Simulation summary

Crystal  Symmetry  Method  Unsigned on-site spin magnetic moment (Ir, w/ SOC) [μ_B]  Total spin magnetization with SOC [μB per formula unit]
BaIrF6  R-3m  DFT (r2SCAN)  0.06  0.11